Formula	Space group	System	Theory	Result	experiment
rhombohedral BTO	-	+4.5% biaxial strain in the (0001) plane, other dimensions held	DFT (PBEsol)	lowest zone-centre optic mode frequency (negative when imaginary) 119.6 cm⁻¹; direction-averaged optical dielectric constant 5.341; orientationally averaged refractive index in the long-wavelength limit 2.311; refractive index difference ne − no -0.204	unstrained BaTiO3 (P4mm): electronic permittivity = 5.76 (square of refractive index), refractive index = 2.39 (single crystal, wavelength not explicitly stated), size of the birefringence = 0.097 (single crystal, at 450 nm)
orthorhombic AlGaPSb	Pmm2, #25	-	PET-OMAD-S (machine-learned potential)	lowest zone-centre optic mode frequency (negative when imaginary) 74.98 cm⁻¹	-
D022 niobium trialuminide	-	-	SevenNet-0 (machine-learned potential)	lowest zone-centre optic mode frequency (negative when imaginary) 122.8 cm⁻¹	-
orthorhombic CrNbO4 (chromium niobate)	Cmmm, #65	-	DFT (PBE)	lowest zone-centre optic mode frequency (negative when imaginary) -100.4 cm⁻¹	-
zinc-blende ZnS	F-43m	+1.6% uniaxial strain along [001], other dimensions held	PET-OMAD-S (machine-learned potential)	lowest zone-centre optic mode frequency (negative when imaginary) 269.7 cm⁻¹	-
hcp Re	P63/mmc	+3% biaxial strain in the (11-20) plane	DFT (PBE)	lowest zone-centre optic mode frequency (negative when imaginary) -32.73 cm⁻¹	-
In4Te2SeS	P3m1	-	MACE-MPA-0+D3(BJ) (machine-learned potential)	lowest zone-centre optic mode frequency (negative when imaginary) 14.62 cm⁻¹	-
orthorhombic Li2GeO3 (lithium metagermanate)	Cmc2_1, #36	-0.5% biaxial strain in the (010) plane	r2SCAN meta-GGA	lowest zone-centre optic mode frequency (negative when imaginary) 155.7 cm⁻¹	-